Calculated properties

YSc2ZrSb2 (I4mm), W substituting for Zr, 1 in 5; DFT (PBEsol); substitutional energy 3.25 eV
Co$_{2}$AuSe$_{4}$ (#141), Cl dopant on a Se site ($\mathrm{Cl_{Se}}$), on 1 of 16 sublattice sites; DFT (PBEsol); near-Fermi-level density of states (DOS, window half-width ≈ 0.4 eV) 0.459 states/eV per atom
BeTlCl$_{3}$(110) (#12), 13.6 Å thick layer; r2SCAN+rVV10; CBM depth below vacuum 2.53 eV
LiBaBO3 (P21/c), Zn substituting for B, 1 in 8; B3LYP (remark: doubtful: the cell isn't fully relaxed); theoretical largest E$_{g}$ near the Fermi energy 4.018 eV; theoretical electronic gap between occupied and empty levels 1.869 eV; total spin magnetic moment of the cell 1 μB; maximum local spin moment 0.399 μB
AlSnS2 (I4/mcm), (100) surface, 3.9 Å film; DFT-LDA; work function 5.07 eV
MgCdHg$_{3}$Te$_{5}$(010) (#44), 6.9 Å thick layer; PET-OMAD-S (machine-learned potential); γ$_{surf}$ 0.23 J m-2
CeSiO4 (I41/amd); HSEsol; theoretical minimum direct band gap 3.351 eV
Zr2Pt3Se10 (P-3m1), Sb substituting for Se (site 4 of 5), 1 in 30; r2SCAN+D3(BJ); substitutional energy 2.40 eV
MgTiFe$_{4}$ (#216), Zn dopant on a Mg site ($\mathrm{Zn_{Mg}}$), on 1 of 4 sublattice sites; DFT-LDA (remark: doubtful: it includes the strain energy of another functional's geometry); substitutional energy -0.22 eV
Ti$_{2}$NbAl$_{3}$(11$\bar{2}$0) (#164), 9.0 Å thick layer; v2-sregTM; work function 4.44 eV
Zr3Nb3Au2 (R32); r2SCAN meta-GGA; mass density 10.23 g/cm3; average nearest-neighbor distance ⟨d$_{NN}$⟩ 2.751 Å; unit-cell edge length a 7.532 Å; cell parameter along the c axis 9.379 Å; average distance d$_{avg}$ from Nb to the 14 nearest atoms 3.107 Å; average distance d$_{avg}$ from Zr to the 14 nearest atoms 3.120 Å
La$_{3}$Bi$_{2}$Te (#164), neutral Bi on the Te site ($\mathrm{Bi_{Te}}$), calculated in a cell of 24 atoms; DFT (PBEsol); near-Fermi-level density of states (DOS, window half-width ≈ 0.4 eV) 0.353 states/eV per atom
ZrW2O8, S substituting for O (1-fold site) in a sheet, 1 in 24; r2SCAN meta-GGA; theoretical largest E$_{g}$ near the Fermi energy 2.954 eV; theoretical electronic gap between occupied and empty levels 2.954 eV
USi2 (I41/amd), (100) surface, 5.8 Å film; DFT (PBEsol); near-Fermi-level density of states (DOS, window half-width ≈ 0.2 eV) 2.408 states/eV per atom
ScNiP(010) (#62), 7.4 Å thick layer; AM05 (remark: doubtful: it includes the strain energy of another functional's geometry); γ$_{surf}$ 2.24 J m-2
PdZrWSe6 (Cm), sheet, 1 layer; r2SCAN+SOC (remark: doubtful); work function 5.60 eV